First-principles data

Task: estimate the ωB97M-V//r2SCAN+rVV10 result for the reaction O-H* + Ru(EtCp)2 → O-Ru(EtCp)* + EtCpH (Ru(EtCp)2 = bis(ethylcyclopentadienyl)ruthenium) at a full inhibitor layer of (dimethylamino)trimethylsilane (bound by SiMe3(NMe2) + H* → SiC3H9* + C2H7N; 2.8 per nm²) on amorphous SiO<sub>2</sub> surface bearing 4.1 OH groups per nm² (1.45 nm² supercell) (remark: not checked against measurements; a higher saddle may lie on the way; an unconfirmed saddle; one patch of a glass that a learned potential made; the slab has a lower form).
Answer: ΔE‡ relative to the separated reactants 3.50 eV and activation energy from the adsorbed state 4.28 eV